Simulation summary

## Y3FeO6 (Cmc21)
r2SCANh results
atomic volume: 13.2 Å^3/atom

## GeNb2Te4 (P21/c)
QSGW with the vertex results
vertex-corrected QSGW band gap: 0.18 eV
vertex-corrected QSGW direct band gap: 0.53 eV